DFT results

La3Lu (Imm2) | r2SCAN | density 6.867 g cm⁻³ | average nearest-neighbor distance ⟨d_NN⟩ 3.586 angstrom | length of lattice vector a 3.767 angstrom | b 11.86 angstrom | lattice parameter c 6.407 angstrom | average distance d_avg from Lu to the 12 nearest atoms 3.685 angstrom
LiBiTe2 (I41/amd, #141) | r2SCAN | V/N 30.1 Å^3/atom